Computed values

Task: estimate the r2SCAN result for Ti3CO2 in Fddd (remark: metallic, and in good metals electrons carry most of the heat).
Answer: Pugh ratio (K/G) 1.73, longitudinal elastic wave velocity (vl) 8.82 km/s, shear-wave speed cs 5.04 km/s, average sound velocity 5.60 km/s, Debye temperature 776 K and theoretical minimum κL 2.3 W m-1 K-1

Task: estimate the r2SCAN result for LaPt2Zn in R-3m (remark: metallic, and in good metals electrons carry most of the heat).
Answer: Pugh ratio (K/G) 2.85, longitudinal elastic wave velocity (vl) 3.65 km/s, shear-wave speed cs 1.78 km/s, average sound velocity 2.00 km/s, Debye temperature 217 K and theoretical minimum κL 0.53 W m-1 K-1

Q: What does r²SCAN+rVV10 give for Ba2GeS5 in Cm?
A: The Pugh ratio (K/G) is 2.50, the longitudinal elastic wave velocity (vl) is 3.78 km/s, the shear-wave speed cs is 1.93 km/s, the average sound velocity is 2.16 km/s, the Debye temperature is 214 K and the theoretical minimum κL is 0.47 W m-1 K-1.

Task: estimate the r2SCAN result for kappa-Hf9Mo4As (remark: metallic, and in good metals electrons carry most of the heat).
Answer: Pugh ratio (K/G) 2.28, longitudinal elastic wave velocity (vl) 4.33 km/s, shear-wave speed cs 2.28 km/s, average sound velocity 2.55 km/s, Debye temperature 279 K and theoretical minimum κL 0.67 W m-1 K-1

Q: What does r²SCAN+rVV10 give for Ba2ScP2 in Ibam (remark: metallic, and in good metals electrons carry most of the heat)?
A: The Pugh ratio (K/G) is 2.51, the longitudinal elastic wave velocity (vl) is 4.10 km/s, the shear-wave speed cs is 2.09 km/s, the average sound velocity is 2.34 km/s, the Debye temperature is 224 K and the theoretical minimum κL is 0.48 W m-1 K-1.

Q: What does r2SCAN give for Sr2GaTaO6 in Fm-3m?
A: The Pugh ratio (K/G) is 1.76, the longitudinal elastic wave velocity (vl) is 6.76 km/s, the shear-wave speed cs is 3.84 km/s, the average sound velocity is 4.27 km/s, the Debye temperature is 551 K and the theoretical minimum κL is 1.5 W m-1 K-1.

Q: What does r2SCAN give for La8Ir3PdAu4 in R-3m (remark: metallic, and in good metals electrons carry most of the heat)?
A: The Pugh ratio (K/G) is 2.59, the longitudinal elastic wave velocity (vl) is 3.21 km/s, the shear-wave speed cs is 1.62 km/s, the average sound velocity is 1.82 km/s, the Debye temperature is 178 K and the theoretical minimum κL is 0.39 W m-1 K-1.

Q: What does r2SCAN give for BaCo6As4 in I4/mmm (remark: metallic, and in good metals electrons carry most of the heat)?
A: The Pugh ratio (K/G) is 1.84, the longitudinal elastic wave velocity (vl) is 5.22 km/s, the shear-wave speed cs is 2.93 km/s, the average sound velocity is 3.26 km/s, the Debye temperature is 389 K and the theoretical minimum κL is 0.99 W m-1 K-1.

Q: What does r²SCAN+rVV10 give for Sr2LaAgSe4 in P2/m?
A: The Pugh ratio (K/G) is 2.17, the longitudinal elastic wave velocity (vl) is 3.97 km/s, the shear-wave speed cs is 2.12 km/s, the average sound velocity is 2.37 km/s, the Debye temperature is 231 K and the theoretical minimum κL is 0.49 W m-1 K-1.

Task: estimate the r2SCAN result for SrIr2P2 in C2/c (remark: metallic, and in good metals electrons carry most of the heat).
Answer: Pugh ratio (K/G) 3.59, longitudinal elastic wave velocity (vl) 4.68 km/s, shear-wave speed cs 2.11 km/s, average sound velocity 2.38 km/s, Debye temperature 264 K and theoretical minimum κL 0.69 W m-1 K-1

Task: estimate the r2SCAN result for La6Ir4Pd in I-42m (remark: metallic, and in good metals electrons carry most of the heat).
Answer: Pugh ratio (K/G) 6.67, longitudinal elastic wave velocity (vl) 3.14 km/s, shear-wave speed cs 1.11 km/s, average sound velocity 1.26 km/s, Debye temperature 127 K and theoretical minimum κL 0.34 W m-1 K-1

Q: What does r²SCAN+rVV10 give for Sr4SbI5 in C2/m?
A: The Pugh ratio (K/G) is 1.73, the longitudinal elastic wave velocity (vl) is 2.72 km/s, the shear-wave speed cs is 1.55 km/s, the average sound velocity is 1.72 km/s, the Debye temperature is 146 K and the theoretical minimum κL is 0.26 W m-1 K-1.